{"compound": "intermetallic TmCd2(10-11)", "space_group": "P6/mmm, #191", "system": "Cd termination above Tm", "method": "DFT (r2SCAN)", "azimuthally averaged tensile surface stress [N/m]": 0.7}
{"compound": "intermetallic BaMg2Bi2(001)", "space_group": "I4/mmm, #139", "system": "a half-occupied layer of Ba termination above Bi", "method": "r2SCAN+rVV10", "azimuthally averaged tensile surface stress [N/m]": -0.8}
{"compound": "C3 Ca3 Ir1 N3(11-20)", "space_group": "P63/m, #176", "system": "N (out of CN) termination above Ca (out of CaC), N, C (out of CaC), Ca, C (out of CN) and CaN", "method": "DFT (r2SCAN)", "azimuthally averaged tensile surface stress [N/m]": 0.9}
{"compound": "KSmS2", "space_group": "R-3m", "system": "(0001) surface, ending in half a plane of K over S", "method": "r2SCAN+rVV10", "azimuthally averaged tensile surface stress [N/m]": -0.2}
{"compound": "calcium manganese oxide Ca2Mn3O8", "space_group": "C2/m, #12", "system": "(100) slab, Ca termination above 4 O", "method": "r2SCAN+U", "azimuthally averaged tensile surface stress [N/m]": -1.0}
{"compound": "intermetallic NiCu3(110)", "space_group": "Pm-3m, #221", "system": "a half-occupied layer of NiCu termination above 2 Cu", "method": "DFT (r2SCAN)", "azimuthally averaged tensile surface stress [N/m]": 1.8}
{"compound": "CoAlSi", "space_group": "P21/m", "system": "(010) surface, ending in CoAlSi over CoAlSi", "method": "DFT (r2SCAN)", "azimuthally averaged tensile surface stress [N/m]": 2.9}
{"compound": "Hf5N2", "space_group": "C2/c", "system": "(100) surface, ending in Hf over N", "method": "DFT (r2SCAN)", "azimuthally averaged tensile surface stress [N/m]": 1.8}
{"compound": "CoC8O4F4·4H2O(1-10)", "space_group": "P-1, #2", "system": "H termination above OH, a half-occupied layer of O, H and F", "method": "r2SCAN+U+rVV10", "azimuthally averaged tensile surface stress [N/m]": 0.1}
{"compound": "intermetallic Li3NdBi2(01-11)", "space_group": "P-3m1, #164", "system": "a half-occupied layer of Li termination above Li and Bi", "method": "DFT (r2SCAN)", "azimuthally averaged tensile surface stress [N/m]": 0.4}
{"compound": "intermetallic Ca2LaRh(001)", "space_group": "Cmcm, #63", "system": "Ca termination above LaRh", "method": "DFT (r2SCAN)", "azimuthally averaged tensile surface stress [N/m]": 0.7}
{"compound": "plutonium molybdenum boride PuMoB4", "space_group": "Pbam, #55", "system": "(100) slab, B (out of PuMoB2) termination above B, PuMoB (out of PuMoB2) and B", "method": "DFT (r2SCAN)", "azimuthally averaged tensile surface stress [N/m]": 0.8}
{"compound": "pyrochlore Nd2Pt2O7(100)", "system": "a half-occupied layer of Nd2Pt2 termination above O", "method": "DFT (r2SCAN)", "remark": "4f levels left out", "azimuthally averaged tensile surface stress [N/m]": -0.9}
{"compound": "fluorite-type PtSn2", "space_group": "Fm-3m", "system": "(110) surface, ending in half a plane of PtSn2 over PtSn2", "method": "DFT (r2SCAN)", "azimuthally averaged tensile surface stress [N/m]": 1.6}
{"compound": "strontium nickel silicide SrNi2Si2", "space_group": "Cmcm, #63", "system": "(112) slab, Si termination above Sr", "method": "DFT (r2SCAN)", "azimuthally averaged tensile surface stress [N/m]": 0.6}
{"compound": "lead bismuth vanadium oxide PbBiVO5", "space_group": "C2/m, #12", "system": "(001) slab, O termination above V", "method": "DFT (r2SCAN)", "azimuthally averaged tensile surface stress [N/m]": -0.1}